Calculated properties

crystal, space group, case, theory, remark, vacuum work function [eV]
(0001) Au2Sb surface, "P63/mmc, hexagonal", thickness t = 8.6 Å, DFT (PBEsol), -, 4.80
Ba4PdAu, C2/c, "(001) surface, 12.7 Å film", optB88-vdW, -, 1.31
(010) Ag3SeF2 surface, "Immm, orthorhombic", thickness t = 10.3 Å, TM, -, 5.15
(100) CaAuCuGe2 surface, "I-4m2, tetragonal", thickness t = 8.5 Å, DFT-LDA, -, 4.16
SrCuSn2, -, "slab cut parallel to the (001) plane, approximately 9 Å thick, with Ge on the outermost Sn sites", optPBE-vdW, -, 4.00
PdAu2Sn6, -, "slab cut parallel to the (100) plane, around 10 Å in thickness, indices relative to the ordered structure's axes, outermost Sn exchanged for In", r2SCAN meta-GGA, -, 4.32
(110) Sc3GaO surface, "Cmcm, orthorhombic", thickness t = 6.4 Å, r2SCAN meta-GGA, -, 3.15
(001) YGe surface, "I41/amd, tetragonal", thickness t = 5.3 Å, r2SCAN meta-GGA, doubtful, 2.66
Rh2CoCu2Al5, Amm2, "(010) surface, 6.3 Å film", DFT (PBEsol), -, 4.76
SrAu6Si, R-3m, "(10-10) surface, 5.8 Å film", vdW-DF2, -, 4.44
(001) Ni2B surface, "Pnma, orthorhombic", thickness t = 9.3 Å, MS1, -, 4.78
TaW3Mo4, Immm, "(010) surface, 4.5 Å film", DFT (PBEsol), -, 4.58
(110) CrAs2 surface, "C2/m, monoclinic", thickness t = 8.8 Å, v2-sregTM, doubtful, 4.80
(10-11) Pt2PdGe4 surface, "R-3m, rhombohedral", thickness t = 10.2 Å, HISS, -, 4.85
TiRh5, Cmmm, "(100) surface, 3.8 Å film", DFT (PBEsol), -, 4.84
LaAgCu, -, "(110) film, about 8 Å thick (on the ordered crystal's own axes), with Lu for the outermost La", r2SCAN meta-GGA, -, 2.95